Formula, Case, Theory, Remark, Result
gaseous ScCl3(AsH3), name: (arsine)trichloroscandium, r2SCAN-D4//ωB97X-D3(BJ), not checked against measurements, vertical ionization energy 10.29 eV; ionization energy (adiabatic) 9.64 eV; electron affinity (vertical) 0.46 eV; EA_adiab 1.19 eV; anion vertical detachment energy 1.68 eV
gaseous BMe3(AsH3), name: (arsine)trimethylboron, B2GP-PLYP-D3(BJ)//ωB97X-D3(BJ), not checked against measurements, vertical ionization energy 10.12 eV; ionization energy (adiabatic) 8.90 eV; adiabatic electron affinity (AEA) with the anion as a loose complex of fragments 0.23 eV; vertical photodetachment energy of the anion (loosely associated fragments) 2.28 eV
gaseous Ti(NH2)2(NMe2), name: diamido(dimethylamido)titanium, B2GP-PLYP-D3(BJ)//ωB97X-D3(BJ), not checked against measurements, vertical ionization energy 5.93 eV; ionization energy (adiabatic) 5.86 eV
gaseous SbBr2(NH2), name: amidodibromoantimony, r2SCAN-D4//ωB97X-D3(BJ), not checked against measurements, vertical ionization energy 9.41 eV; ionization energy (adiabatic) 8.97 eV; electron affinity (vertical) 0.40 eV; EA_adiab 1.87 eV; anion vertical detachment energy 2.84 eV
gaseous ZrF4(NH3), name: amminetetrafluorozirconium, r2SCAN-D4//ωB97X-D3(BJ), not checked against measurements, vertical ionization energy 12.02 eV; adiabatic ionisation energy (cation relaxes to weakly associated fragments) 10.20 eV
gaseous SnF4(NHMe2), name: (dimethylamine)tetrafluorotin, ωB97M-V//ωB97X-D3(BJ), not checked against measurements, vertical ionization energy 11.88 eV; adiabatic ionisation energy (cation relaxes to weakly associated fragments) 9.27 eV; electron affinity (vertical) 0.09 eV; EA_adiab 1.47 eV; anion vertical detachment energy 3.27 eV
gaseous Rh(MeCp)(CO)2, name: dicarbonyl(methylcyclopentadienyl)rhodium, ωB97M-V//ωB97X-D3(BJ), not checked against measurements, vertical ionization energy 7.49 eV; ionization energy (adiabatic) 7.10 eV; EA_adiab 0.43 eV; anion vertical detachment energy 1.24 eV
gaseous W(CO)2, name: dicarbonyltungsten, B2GP-PLYP-D3(BJ)//ωB97X-D3(BJ), not checked against measurements, vertical ionization energy 7.72 eV; electron affinity (vertical) 1.55 eV; EA_adiab 1.63 eV; anion vertical detachment energy 1.63 eV
gaseous BHCl2, name: dichloroborane, r2SCAN-D4//ωB97X-D3(BJ), this method's mean absolute error is over its lab check's limit, vertical ionization energy 11.42 eV
gaseous SiH2(NEt2), name: (diethylamido)dihydridosilicon, ωB97M-V//ωB97X-D3(BJ), not checked against measurements, vertical ionization energy 6.84 eV; ionization energy (adiabatic) 6.04 eV; electron affinity (vertical) 0.39 eV; EA_adiab 1.18 eV; anion vertical detachment energy 1.98 eV
gaseous WO2S, name: dioxosulfidotungsten, CCSD(T)//ωB97X-D3(BJ), not checked against measurements, vertical ionization energy 9.85 eV; ionization energy (adiabatic) 9.61 eV; electron affinity (vertical) 3.25 eV; EA_adiab 3.56 eV; anion vertical detachment energy 4.05 eV
gaseous CF3CH=CF2, "name: 1,1,3,3,3-pentafluoropropene", CCSD(T)//ωB97X-D3(BJ), -, vertical ionization energy 11.36 eV; ionization energy (adiabatic) 10.78 eV; EA_adiab -0.03 eV